Relaxed structures from a DFT study of interstitial O near the interface of SiO2 on Si0.75Ge0.25(001) strained to Si

They can include metastable forms and reference structures, such as a clean host or a free molecule. Learned potentials proposed many of the starting structures, and made any amorphous part.

A periodic cell (Ge20H6O70Si113, charge +1, net moment 1 μB), relaxed in r2SCAN:
209
Lattice="10.8886 0 0 0 10.8886 0 0.5327 0.1803 30.2467" pbc="T T T"
O 2.838 8.209 0.183
O 8.371 2.721 0.269
Si 4.386 4.138 0.627
Si 1.681 7.115 0.599
Si 3.958 9.338 0.624
Si 1.285 1.254 0.683
Si 7.266 1.598 0.746
Si 7.461 7.372 0.726
Si 9.146 9.108 0.704
Si 9.505 3.773 0.84
Si 2.817 5.425 1.876
Si 8.343 5.527 1.947
Si 5.601 8.199 1.934
Si 2.836 0.046 1.975
Si 5.686 2.792 2.046
Si 0.097 8.221 1.961
Si 8.3 10.852 2.079
Si 0.083 2.585 2.193
Si 4.216 6.786 3.25
Si 4.228 1.413 3.307
Si 1.51 4.069 3.319
Si 1.478 9.559 3.329
Si 7.013 4.162 3.372
Si 9.709 6.813 3.356
Si 6.865 9.552 3.388
Si 9.619 1.272 3.503
Si 2.887 2.758 4.715
Ge 5.549 5.456 4.741
Si 2.876 8.174 4.66
Si 8.305 8.187 4.709
Si 8.313 2.757 4.776
Ge 0.141 5.412 4.754
Ge 0.128 10.814 4.844
Ge 5.516 10.913 4.776
Ge 1.523 1.391 6.136
Si 4.204 4.081 6.138
Ge 1.537 6.827 6.117
Ge 6.95 6.843 6.135
Si 4.164 9.506 6.125
Ge 6.933 1.404 6.159
Si 9.667 4.061 6.164
Si 9.616 9.473 6.181
Si 5.552 2.753 7.549
Si 2.873 5.439 7.54
Si 8.306 5.427 7.522
Si 11.008 8.143 7.535
Si 5.544 8.194 7.529
Si 2.849 10.869 7.533
Si 8.292 10.88 7.547
Si 11.017 2.722 7.557
Si 4.182 1.381 8.86
Si 9.637 1.366 8.902
Si 1.516 4.062 8.883
Si 6.949 4.08 8.884
Si 4.203 6.826 8.895
Si 9.646 6.788 8.875
Si 1.479 9.509 8.873
Si 6.915 9.531 8.888
Si 8.288 8.154 10.233
Si 2.878 2.729 10.283
Si 8.294 2.738 10.292
Ge 5.57 5.431 10.289
Ge 10.999 5.394 10.274
Si 2.844 8.188 10.276
Ge 5.522 10.906 10.275
Ge 10.993 10.851 10.293
Si 9.594 9.471 11.642
Ge 1.52 1.358 11.673
Ge 6.883 1.419 11.693
Si 4.218 4.063 11.687
Si 9.646 4.053 11.695
Ge 1.503 6.782 11.661
Ge 6.963 6.818 11.694
Si 4.152 9.561 11.668
Si 10.93 8.09 13.014
Si 5.532 8.219 13.002
Si 8.218 10.826 12.987
Si 11.021 2.698 13.06
Si 2.894 5.42 13.066
Si 8.32 5.412 13.107
Si 2.845 10.887 13.139
Si 5.536 2.778 13.174
Si 9.579 1.293 14.27
Si 1.408 9.418 14.317
Si 1.539 4.04 14.391
Si 4.222 6.88 14.368
Si 6.866 9.521 14.396
Si 4.171 1.406 14.541
Si 6.961 4.132 14.524
Si 9.634 6.782 14.49
Si 10.878 10.732 15.597
Si 2.78 8.149 15.736
Si 8.365 2.653 15.753
Ge 11.078 5.384 15.813
Ge 5.733 5.757 15.837
Si 8.246 8.21 15.778
Si 3.02 2.964 15.933
Ge 5.562 10.888 15.883
O 1.068 0.87 16.274
Si 10.1 3.597 17.014
Si 7.266 1.12 17.147
Si 4.183 4.596 17.083
Si 1.771 6.554 17.147
Si 3.954 9.607 17.105
Si 9.398 9.723 17.099
O 2.33 2.592 17.421
Ge 6.908 7.187 17.449
Si 0.825 1.965 17.453
O 2.994 5.586 17.641
O 8.349 10.876 17.623
H 3.019 10.56 17.767
O 4.98 3.923 18.312
O 6.705 1.925 18.429
H 9.795 3.999 18.395
O 1.018 7.146 18.443
O 9.955 8.921 18.396
Si 5.354 8.597 18.655
O 0.335 1.166 18.759
O 7.589 4.385 18.759
Si 6.333 3.39 19.029
O 9.49 6.411 19.213
Si 10.562 7.637 19.207
Si 7.917 5.928 19.258
O 5.966 9.925 19.406
O 4.768 7.604 19.796
Si 10.99 1.268 20.372
O 5.969 3.208 20.566
O 11.046 8.171 20.641
O 9.402 1.289 20.74
O 7.223 6.054 20.662
O 0.81 2.643 20.796
O 4.693 0.927 20.909
Si 5.664 10.53 20.905
O 0.727 10.796 20.999
O 3.369 3.128 21.16
Si 4.807 2.466 21.417
Si 4.65 7.77 21.435
O 7.066 0.149 21.499
O 1.656 5.053 21.578
Si 10.908 9.458 21.616
Si 1.879 3.437 21.717
O 4.929 9.353 21.731
Si 8.62 0.342 21.822
O 3.114 7.36 21.776
O 9.332 9.784 21.787
O 8.755 6.754 22.152
O 5.668 6.91 22.293
Si 7.201 6.259 22.447
Si 2.372 6.146 22.542
O 7.037 4.657 22.895
O 5.286 2.608 22.95
O 0.7 9.167 23.039
O 1.619 2.869 23.205
O 8.769 0.991 23.286
O 3.512 5.302 23.331
O 1.337 6.711 23.644
Si 6.269 3.592 23.809
H 2.042 3.292 23.959
O 7.384 6.966 24.029
Si 0.588 8.034 24.186
O 9.952 7.711 24.513
Si 8.103 1.247 24.727
O 7.227 2.599 24.674
O 5.352 4.36 24.915
Si 3.963 5.155 24.861
Si 8.531 7.234 25.09
O 7.238 10.819 25.167
O 2.766 4.252 25.522
O 1.297 8.572 25.534
O 4.073 6.598 25.57
O 9.316 1.483 25.781
O 8.798 5.838 25.908
O 5.505 8.862 25.963
H 2.756 10.598 25.993
O 8.066 8.428 26.127
Si 6.946 9.588 26.187
O 0.747 2.738 26.357
Si 4.582 7.703 26.626
Si 2.129 9.427 26.612
Si 2.017 3.628 26.796
Si 10.169 2.267 26.885
O 3.28 8.452 27.252
O 9.393 3.619 27.353
Si 8.966 5.19 27.35
O 3.062 2.682 27.595
O 5.233 4.215 27.682
O 6.924 10.263 27.678
O 1.584 4.852 27.761
O 5.418 6.893 27.782
O 1.131 9.953 27.795
O 5.325 1.506 27.993
O 10.406 1.212 28.114
Si 4.516 2.877 28.25
O 7.576 5.324 28.166
O 10.116 6.046 28.151
Si 5.992 5.493 28.345
Si 6.135 0.302 28.711
Si 0.602 5.543 28.821
Si 11.047 10.769 28.775
O 9.915 9.757 29.389
O 1.428 6.747 29.527
H 7.691 7.328 29.545
O 5.106 10.259 29.563
O 7.201 1.01 29.704
H 2.33 2.374 29.936
O 4.375 3.155 29.857
O 11.068 4.437 29.93
O 5.707 5.43 29.963
O 0.947 0.304 30.137

A periodic cell (Ge20H6O70Si113, charge +1, net moment 1 μB), relaxed in r2SCAN:
209
Lattice="10.8886 0 0 0 10.8886 0 0.5327 0.1803 30.2467" pbc="T T T"
O 2.843 8.187 0.177
O 8.36 2.693 0.253
Si 4.416 4.09 0.606
Si 1.685 7.085 0.569
Si 3.972 9.314 0.594
Si 1.287 1.252 0.656
Si 7.275 1.545 0.72
Si 7.463 7.355 0.728
Si 9.154 9.084 0.71
Si 9.481 3.761 0.816
Si 2.836 5.399 1.845
Si 2.844 0.034 1.94
Si 8.337 5.51 1.947
Si 0.109 8.193 1.949
Si 5.604 8.188 1.929
Si 5.699 2.748 2.034
Si 8.314 10.832 2.082
Si 0.082 2.584 2.163
Si 4.218 6.77 3.234
Si 4.227 1.394 3.296
Si 1.516 4.061 3.299
Si 1.487 9.549 3.305
Si 7.011 4.139 3.363
Si 9.712 6.799 3.35
Si 6.869 9.541 3.386
Si 9.629 1.272 3.49
Si 2.884 8.168 4.646
Si 2.891 2.752 4.704
Ge 0.153 5.405 4.746
Ge 5.553 5.446 4.731
Si 8.313 8.18 4.707
Si 8.323 2.752 4.77
Ge 0.141 10.81 4.828
Ge 5.521 10.907 4.772
Ge 1.526 1.392 6.131
Si 4.205 4.081 6.133
Ge 1.542 6.831 6.109
Ge 6.952 6.838 6.131
Si 4.166 9.504 6.117
Ge 6.938 1.406 6.154
Si 9.672 4.062 6.157
Si 9.624 9.478 6.174
Si 5.562 2.76 7.547
Si 2.88 5.448 7.537
Si 8.315 5.429 7.521
Si 5.548 8.199 7.524
Si 11.02 8.153 7.532
Si 2.857 10.873 7.529
Si 8.301 10.889 7.543
Si 0.134 2.729 7.554
Si 4.189 1.391 8.856
Si 9.639 1.381 8.904
Si 1.517 4.079 8.88
Si 6.954 4.093 8.891
Si 4.204 6.843 8.897
Si 9.655 6.799 8.871
Si 1.487 9.521 8.878
Si 6.917 9.544 8.882
Si 8.295 8.17 10.222
Si 2.888 2.75 10.273
Si 8.303 2.756 10.306
Ge 11.01 5.415 10.282
Ge 5.579 5.458 10.292
Si 2.851 8.206 10.291
Ge 5.528 10.921 10.278
Ge 11.002 10.872 10.294
Si 9.594 9.491 11.631
Ge 1.532 1.389 11.668
Ge 6.88 1.44 11.704
Si 4.214 4.097 11.68
Si 9.654 4.083 11.71
Ge 1.504 6.809 11.686
Ge 6.973 6.851 11.698
Si 4.162 9.582 11.685
Si 10.918 8.126 13.026
Si 5.554 8.251 13.023
Si 8.224 10.837 12.983
Si 11.049 2.734 13.066
Si 2.908 5.446 13.087
Si 8.33 5.455 13.119
Si 2.852 10.926 13.145
Si 5.531 2.824 13.167
Si 9.598 1.311 14.237
Si 1.399 9.464 14.317
Si 1.549 4.08 14.428
Si 4.259 6.898 14.389
Si 6.887 9.554 14.432
Si 4.164 1.474 14.542
Si 6.96 4.173 14.521
Si 9.623 6.833 14.524
Si 10.87 10.778 15.61
Si 8.389 2.686 15.691
Si 2.791 8.19 15.698
Ge 11.079 5.439 15.838
Ge 5.597 0.106 15.862
Ge 5.761 5.776 15.897
Si 8.233 8.236 15.86
Si 3.021 3.002 15.992
O 1.018 0.96 16.286
Si 10.053 3.659 17.014
Si 3.939 9.727 16.988
Si 1.796 6.62 17.145
Si 9.392 9.787 17.135
Si 7.299 1.228 17.151
Si 4.199 4.633 17.15
Si 0.782 2.03 17.491
O 2.296 2.64 17.465
O 2.991 5.628 17.65
Ge 6.898 7.216 17.575
O 8.344 10.952 17.645
H 2.996 10.654 17.671
H 9.54 4.043 18.339
O 6.81 2.13 18.395
O 4.993 4.048 18.431
O 1.056 7.261 18.426
O 9.971 9.013 18.447
Si 5.237 8.673 18.549
O 11.185 1.206 18.783
O 9.543 6.455 19.15
Si 6.302 3.459 19.187
Si 10.591 7.698 19.198
O 7.501 4.553 19.263
O 5.857 9.926 19.411
Si 7.981 6.098 19.54
O 4.403 7.696 19.537
Si 10.908 1.224 20.39
O 5.844 2.982 20.627
O 9.312 1.169 20.716
O 11.022 8.133 20.68
O 0.673 2.591 20.912
Si 5.607 10.349 20.98
O 0.681 10.757 20.988
O 7.819 6.502 21.072
O 4.599 0.712 21.154
O 3.261 2.938 21.25
Si 4.488 7.561 21.177
Si 4.703 2.29 21.536
O 5.461 6.347 21.523
O 7.021 10.857 21.543
Si 10.902 9.425 21.65
O 1.599 4.935 21.704
O 2.976 7.259 21.677
O 4.99 9.036 21.689
Si 8.564 0.243 21.841
Si 1.793 3.317 21.828
O 9.324 9.707 21.867
Si 6.905 6.262 22.516
Si 2.342 6.081 22.579
O 6.945 4.627 22.876
O 5.208 2.546 23.047
O 0.722 9.154 23.055
O 8.71 0.969 23.267
O 1.553 2.757 23.319
O 3.532 5.324 23.373
O 8.229 6.858 23.469
O 5.975 7.086 23.63
O 1.362 6.709 23.697
Si 6.215 3.565 23.836
H 2.007 3.181 24.057
Si 0.762 8.094 24.27
Si 8.065 1.23 24.717
O 7.227 2.605 24.677
Si 3.947 5.139 24.91
Si 8.718 7.205 24.943
O 10.218 7.793 24.901
O 5.338 4.344 24.964
O 7.154 10.826 25.137
O 1.663 8.745 25.432
O 2.749 4.182 25.506
O 3.966 6.526 25.726
O 9.304 1.431 25.753
O 8.732 5.813 25.814
O 7.921 8.347 25.814
O 5.405 8.852 25.996
Si 6.877 9.539 26.094
H 2.984 10.702 26.332
O 0.77 2.658 26.38
Si 4.558 7.66 26.702
Si 2.27 9.484 26.721
Si 2.045 3.552 26.803
Si 10.161 2.222 26.854
O 9.398 3.599 27.264
Si 8.985 5.174 27.255
O 3.3 8.416 27.414
O 3.127 2.618 27.568
O 6.965 10.169 27.619
O 5.303 4.163 27.683
O 1.637 4.764 27.794
O 5.473 6.859 27.803
O 1.094 9.918 27.772
O 5.396 1.452 27.97
O 10.181 6.023 27.994
O 10.361 1.178 28.1
O 7.638 5.313 28.143
Si 4.579 2.82 28.229
Si 6.052 5.451 28.339
Si 6.192 0.221 28.665
Si 0.612 5.516 28.769
Si 11.028 10.748 28.762
O 9.912 9.734 29.395
O 1.423 6.72 29.499
H 7.702 7.313 29.544
O 5.144 10.198 29.523
O 7.254 0.918 29.679
O 4.417 3.099 29.837
H 2.332 2.379 29.913
O 10.996 4.451 29.883
O 5.77 5.37 29.959
O 0.95 0.304 30.105

A periodic cell (Ge20H6O70Si113, charge +2), relaxed in r2SCAN:
209
Lattice="10.8886 0 0 0 10.8886 0 0.5327 0.1803 30.2467" pbc="T T T"
O 2.828 8.213 0.175
O 8.349 2.726 0.274
Si 4.391 4.116 0.63
Si 1.672 7.118 0.595
Si 3.951 9.335 0.624
Si 1.28 1.256 0.674
Si 7.453 7.372 0.743
Si 9.145 9.097 0.724
Si 7.263 1.585 0.755
Si 9.474 3.782 0.856
Si 2.819 5.425 1.863
Si 5.594 8.207 1.941
Si 2.836 0.055 1.97
Si 8.328 5.533 1.971
Si 0.098 8.218 1.973
Si 5.682 2.779 2.057
Si 8.307 10.853 2.088
Si 0.08 2.593 2.182
Si 4.21 6.791 3.246
Si 4.222 1.414 3.316
Si 1.508 4.078 3.312
Si 1.477 9.57 3.326
Si 7 4.164 3.38
Si 9.706 6.819 3.368
Si 6.863 9.562 3.392
Si 9.622 1.284 3.502
Si 2.885 2.773 4.717
Ge 5.544 5.471 4.744
Si 2.878 8.187 4.659
Si 8.306 8.203 4.715
Ge 5.52 0.037 4.785
Si 8.316 2.77 4.779
Ge 0.148 5.423 4.759
Ge 0.133 10.83 4.845
Ge 1.522 1.41 6.137
Si 4.203 4.1 6.14
Ge 1.54 6.847 6.117
Ge 6.949 6.859 6.133
Si 4.165 9.52 6.124
Ge 6.936 1.423 6.162
Si 9.669 4.077 6.163
Si 9.618 9.495 6.182
Si 2.88 5.466 7.544
Si 8.311 5.451 7.52
Si 5.549 8.214 7.53
Si 11.017 8.171 7.537
Si 2.855 10.891 7.532
Si 0.132 2.745 7.56
Si 5.559 2.781 7.551
Si 8.3 10.907 7.551
Si 4.189 1.407 8.854
Si 9.644 1.395 8.908
Si 1.522 4.09 8.88
Si 6.956 4.113 8.887
Si 9.656 6.813 8.867
Si 4.21 6.854 8.9
Si 1.487 9.538 8.877
Si 6.921 9.556 8.882
Si 8.302 8.185 10.22
Si 2.889 2.761 10.276
Si 8.307 2.779 10.295
Ge 11.011 5.429 10.269
Ge 5.581 5.468 10.3
Si 2.857 8.224 10.283
Ge 5.53 10.936 10.267
Ge 11.008 10.889 10.301
Si 9.604 9.501 11.632
Ge 1.54 1.401 11.678
Ge 6.886 1.457 11.678
Si 4.22 4.095 11.685
Si 9.667 4.093 11.697
Ge 1.514 6.816 11.659
Ge 6.984 6.864 11.691
Si 4.166 9.601 11.673
Si 10.948 8.133 13.007
Si 5.562 8.274 13
Si 8.229 10.871 12.959
Si 11.053 2.752 13.067
Si 2.9 5.453 13.066
Si 8.347 5.464 13.098
Si 2.865 10.938 13.148
Si 5.536 2.805 13.163
Si 9.61 1.318 14.234
Si 4.254 6.912 14.337
Si 1.426 9.463 14.311
Si 1.557 4.093 14.432
Si 6.88 9.606 14.395
Si 6.986 4.153 14.478
Si 9.663 6.833 14.492
Si 4.183 1.457 14.569
Si 10.903 10.788 15.589
Si 8.391 2.682 15.69
Si 2.822 8.192 15.69
Si 8.292 8.31 15.735
Ge 5.743 5.744 15.784
Ge 11.091 5.448 15.857
Ge 5.59 10.967 15.921
Si 3.03 3.005 15.985
O 1.072 0.954 16.261
Si 10.075 3.636 17.001
Si 4.223 4.638 17.115
Si 1.837 6.629 17.133
Si 3.97 9.643 17.086
Si 9.422 9.808 17.107
Si 7.313 1.226 17.167
Ge 6.912 7.241 17.313
Si 0.81 2.015 17.466
O 2.315 2.645 17.468
O 3.043 5.651 17.648
O 8.374 10.957 17.648
H 3.023 10.564 17.775
O 6.855 2.122 18.442
H 9.59 3.973 18.351
O 5.045 4.054 18.383
O 1.158 7.322 18.429
O 9.989 8.998 18.404
Si 5.349 8.573 18.598
O 11.203 1.17 18.747
O 9.663 6.407 19.026
Si 8.048 6.154 19.081
Si 10.65 7.705 19.148
Si 6.353 3.495 19.151
O 7.544 4.609 19.192
O 5.972 9.857 19.416
O 4.728 7.542 19.706
Si 10.963 1.22 20.355
O 7.53 7.048 20.386
O 5.899 3.137 20.639
O 9.38 1.202 20.741
O 11.001 8.131 20.66
O 0.758 2.589 20.83
Si 5.692 10.401 20.932
O 4.697 0.784 20.975
O 0.727 10.75 20.969
O 3.322 2.97 21.248
Si 4.621 7.644 21.333
Si 4.771 2.328 21.472
O 8.16 6.304 21.509
O 7.079 10.92 21.54
O 1.651 4.963 21.596
Si 10.933 9.43 21.632
O 3.097 7.265 21.726
O 5.019 9.166 21.747
Si 1.833 3.344 21.765
Si 8.622 0.288 21.86
O 9.37 9.746 21.91
O 5.585 6.606 22.109
Si 2.367 6.069 22.537
Si 6.993 6.098 22.683
O 5.259 2.453 23.011
O 0.776 9.124 23.032
O 6.976 4.529 23.069
O 8.725 1.021 23.291
O 1.527 2.817 23.259
O 3.511 5.252 23.347
O 1.345 6.658 23.637
Si 6.172 3.417 23.939
H 1.914 3.257 24.022
O 7.415 6.977 23.972
Si 0.603 7.989 24.168
O 9.934 7.653 24.379
Si 8.105 1.177 24.766
O 7.161 2.488 24.809
Si 3.893 5.099 24.897
O 5.239 4.226 24.982
Si 8.567 7.207 25.081
O 7.269 10.721 25.156
O 2.655 4.261 25.533
O 4.095 6.55 25.567
O 1.222 8.495 25.565
O 9.332 1.421 25.793
O 8.789 5.786 25.84
H 2.706 10.527 25.922
O 5.522 8.793 25.973
O 8.086 8.37 26.114
Si 6.954 9.531 26.21
O 0.735 2.701 26.415
Si 4.568 7.66 26.644
Si 2.09 9.384 26.602
Si 2.006 3.591 26.843
Si 10.15 2.226 26.913
O 3.256 8.416 27.225
O 9.351 3.584 27.324
Si 8.973 5.164 27.312
O 3.11 2.649 27.554
O 5.277 4.187 27.689
O 6.939 10.222 27.684
O 1.626 4.797 27.844
O 5.388 6.861 27.809
O 1.117 9.947 27.781
O 5.359 1.482 27.988
O 10.158 6.023 28.041
O 10.37 1.184 28.148
O 7.594 5.362 28.126
Si 4.547 2.851 28.248
Si 6.01 5.474 28.36
Si 6.151 0.274 28.72
Si 0.599 5.544 28.822
Si 11.04 10.743 28.792
O 9.92 9.722 29.399
O 1.402 6.766 29.519
H 7.696 7.327 29.558
O 5.106 10.236 29.551
O 7.217 0.977 29.712
O 4.377 3.138 29.848
H 2.307 2.368 29.906
O 10.997 4.474 29.928
O 5.75 5.392 29.974
O 0.958 0.283 30.137

A periodic cell (Ge20H6O70Si113, charge +2), relaxed in r2SCAN:
209
Lattice="10.8886 0 0 0 10.8886 0 0.5327 0.1803 30.2467" pbc="T T T"
O 2.831 8.192 0.177
O 8.358 2.704 0.252
Si 4.396 4.111 0.637
Si 1.676 7.095 0.592
Si 3.952 9.321 0.617
Si 1.29 1.248 0.664
Si 7.263 1.573 0.739
Si 7.465 7.361 0.717
Si 9.161 9.094 0.689
Si 9.489 3.756 0.829
Si 2.816 5.406 1.869
Si 8.339 5.515 1.943
Si 5.6 8.186 1.923
Si 2.832 0.035 1.966
Si 0.098 8.204 1.959
Si 5.69 2.768 2.053
Si 8.305 10.834 2.069
Si 0.072 2.563 2.177
Si 4.214 6.774 3.24
Si 4.222 1.398 3.306
Si 1.502 4.05 3.307
Si 1.476 9.55 3.322
Si 7.012 4.15 3.371
Si 9.705 6.801 3.353
Si 6.864 9.539 3.379
Si 9.613 1.26 3.498
Si 2.881 2.748 4.713
Ge 0.14 5.399 4.749
Ge 5.546 5.448 4.738
Si 2.875 8.164 4.655
Si 8.302 8.177 4.708
Si 8.311 2.748 4.777
Ge 0.126 10.806 4.841
Ge 5.516 10.901 4.772
Ge 1.516 1.385 6.135
Si 4.198 4.077 6.133
Ge 1.533 6.82 6.11
Ge 6.945 6.835 6.134
Si 4.16 9.499 6.12
Ge 6.928 1.398 6.156
Si 9.664 4.054 6.161
Si 9.612 9.468 6.178
Si 5.548 2.751 7.548
Si 2.87 5.437 7.539
Si 8.303 5.421 7.523
Si 11.007 8.141 7.533
Si 5.538 8.19 7.53
Si 2.847 10.864 7.533
Si 8.289 10.879 7.547
Si 11.012 2.719 7.56
Si 4.179 1.38 8.858
Si 9.631 1.365 8.905
Si 1.511 4.064 8.882
Si 6.944 4.079 8.887
Si 4.196 6.827 8.896
Si 9.645 6.786 8.872
Si 1.476 9.507 8.876
Si 6.909 9.53 8.884
Si 8.284 8.154 10.226
Si 2.875 2.733 10.28
Si 8.289 2.74 10.3
Ge 5.566 5.437 10.292
Ge 10.998 5.399 10.278
Si 2.838 8.189 10.286
Ge 5.518 10.908 10.276
Ge 10.991 10.854 10.297
Si 9.586 9.47 11.636
Ge 1.518 1.368 11.672
Ge 6.875 1.419 11.7
Si 4.207 4.072 11.685
Si 9.643 4.061 11.699
Ge 1.496 6.787 11.676
Ge 6.964 6.825 11.694
Si 4.151 9.565 11.673
Si 10.913 8.098 13.021
Si 5.537 8.23 13.003
Si 8.217 10.823 12.987
Si 11.024 2.713 13.061
Si 2.891 5.423 13.08
Si 8.321 5.425 13.109
Si 2.841 10.9 13.138
Si 5.524 2.792 13.168
Si 9.588 1.292 14.255
Si 1.396 9.434 14.311
Si 1.529 4.053 14.416
Si 4.238 6.884 14.368
Si 6.87 9.526 14.412
Si 4.16 1.43 14.54
Si 6.961 4.136 14.515
Si 9.624 6.791 14.512
Si 10.87 10.746 15.603
Si 8.368 2.653 15.722
Si 2.778 8.162 15.701
Ge 11.069 5.403 15.845
Ge 5.736 5.744 15.845
Si 8.236 8.213 15.812
Ge 5.573 10.935 15.865
Si 2.998 2.964 15.957
O 1.037 0.881 16.319
Si 10.069 3.602 17.017
Si 3.929 9.667 17.029
Si 7.276 1.154 17.148
Si 4.175 4.599 17.086
Si 1.791 6.586 17.143
Si 9.39 9.742 17.107
Si 0.799 1.98 17.494
O 2.306 2.605 17.45
Ge 6.875 7.198 17.492
O 2.997 5.603 17.642
O 8.338 10.893 17.642
H 2.999 10.601 17.719
O 4.976 3.965 18.342
O 6.748 1.989 18.433
H 9.633 3.972 18.372
O 9.976 8.962 18.416
O 1.088 7.228 18.453
Si 5.261 8.625 18.574
O 11.216 1.189 18.816
Si 6.28 3.39 19.097
O 7.509 4.457 19.073
O 9.562 6.399 19.096
Si 10.597 7.66 19.175
Si 7.986 6.006 19.3
O 5.865 9.886 19.443
O 4.522 7.621 19.635
Si 10.878 1.213 20.407
O 5.817 3.094 20.595
O 9.269 1.193 20.693
O 10.956 8.093 20.684
O 7.715 6.328 20.868
O 4.545 0.799 21.03
O 0.638 2.574 20.959
Si 5.55 10.423 20.956
O 0.594 10.727 21.035
O 3.225 3.037 21.224
Si 4.408 7.672 21.257
Si 4.662 2.363 21.462
Si 10.769 9.39 21.639
O 6.931 10.968 21.567
O 2.903 7.288 21.691
O 4.871 9.16 21.733
O 9.18 9.683 21.739
Si 8.504 0.26 21.797
Si 1.752 3.34 21.842
O 1.502 4.96 21.754
O 5.351 6.532 21.895
Si 6.862 6.109 22.224
Si 2.276 6.101 22.604
O 6.967 4.605 22.814
O 5.178 2.572 22.985
O 0.471 9.127 23.103
O 8.732 0.925 23.247
O 1.577 2.753 23.333
O 3.471 5.317 23.369
O 7.229 7.247 23.376
O 8.676 7.248 23.615
Si 6.203 3.539 23.791
O 1.367 6.773 23.753
H 2.038 3.171 24.067
Si 0.832 8.178 24.345
O 7.232 2.6 24.605
Si 8.088 1.229 24.687
O 5.365 4.397 24.882
Si 3.938 5.141 24.894
O 7.169 10.846 25.145
Si 8.938 7.361 25.246
O 10.472 7.814 25.3
O 1.87 8.97 25.285
O 2.786 4.188 25.54
O 4.049 6.569 25.627
O 9.312 1.465 25.722
O 8.73 5.888 25.9
O 5.504 8.812 25.934
O 8.063 8.478 26.007
Si 6.909 9.601 26.151
O 0.76 2.693 26.352
H 3.11 10.814 26.463
Si 4.601 7.673 26.668
Si 2.359 9.579 26.701
Si 10.166 2.232 26.842
Si 2.021 3.583 26.82
O 9.39 3.603 27.259
Si 8.962 5.165 27.325
O 3.345 8.442 27.353
O 3.063 2.644 27.622
O 5.223 4.195 27.673
O 1.111 9.928 27.697
O 6.908 10.232 27.654
O 1.586 4.824 27.756
O 5.479 6.865 27.782
O 5.344 1.489 27.976
O 10.375 1.171 28.065
O 10.125 6.024 28.091
O 7.589 5.257 28.161
Si 4.526 2.849 28.258
Si 6.009 5.451 28.353
Si 6.134 0.277 28.706
Si 11.061 10.745 28.726
Si 0.597 5.526 28.806
O 9.952 9.731 29.37
O 1.416 6.728 29.518
H 7.696 7.31 29.536
O 5.095 10.237 29.545
O 7.208 0.972 29.695
O 4.404 3.121 29.861
O 11.029 4.421 29.898
O 1.007 0.306 30.047
H 2.342 2.412 29.965
O 5.723 5.396 29.965
